DFT results

Within TM, Ba3Mg3AsN2H3 (R3) is found to have a cell volume per atom of 18.4 A^3/atom.